First-principles data

Compound  Symmetry  Case  Theory  Density of states within about 0.2 eV of the Fermi energy [states/eV per atom]
Au  I4/mmm  (100) surface, 5.1 Å film  DFT (LDA)  0.298